According to rev-vdW-DF2 with spin-orbit coupling, an antiparallel bilayer of GaSe-type InS on SnSe2 in AbC BaaB stacking (sites lettered from the bottom, anions in capitals, strained to a common lattice) (remark: not checked against measurements) has a VBM at Γ relative to the vacuum level above of -6.195 eV, a layer 1 contribution to the VBM (layers counted from the bottom) of 100 %, a layer 2 contribution to the VBM (layers counted from the bottom) of 0.00 %, a M-valley conduction band edge E_c relative to the vacuum level on the upper side of -5.549 eV, a contribution of layer 1 from the bottom to the conduction band minimum of 98 % and a contribution of layer 2 from the bottom to the conduction band minimum of 2 %.
At the PBEsol on rescaled r²SCAN geometries level, the point defect Nᵢ in TiSi₂ (Cmcm, #63) (lowest-energy site, N coordinated by 3 Si and 2 Ti, N from NH₃ with H₂ as by-product) (remark: not checked against measurements) shows an E_sol (no ZPE) of 2.18 eV and a solution energy including r2SCAN zero-point energy of 1.78 eV.
At the r2SCAN level, (311) cleavage of CeO₂ (Fm3̄m, #225) (fluorite structure, cleaved between atomic layers 0.82 Å apart, both surfaces O-terminated) (remark: on a k-mesh that may miss the band edges) shows a theoretical bandgap at a rigid opening displacement of 0.15 Å of 2.10 eV, a theoretical bandgap at a rigid opening displacement of 0.3 Å of 1.90 eV, a theoretical bandgap at a rigid opening displacement of 0.45 Å of 1.69 eV, a theoretical bandgap at a rigid opening displacement of 0.6 Å of 1.52 eV, a theoretical bandgap at a rigid opening displacement of 0.64 Å of 1.48 eV and a theoretical bandgap at a rigid opening displacement of 0.8 Å of 1.34 eV.
According to r²SCAN with HSE06 band edges, the point defect Ptᵢ in ordered Mg₀.₁₂₅Zn₀.₈₇₅Se (F4̄3m, #216) (chemically ordered alloy) (remark: a lower state may be missing; such peaks were too low in GaN) has a vertical emission energy for radiative electron capture by the +1 state of 1.57 eV.